DFT results

NbN, (10-10) film, about 8 Å thick, with Ta for the outermost Nb
functional: PBE
work function φ: 3.97 eV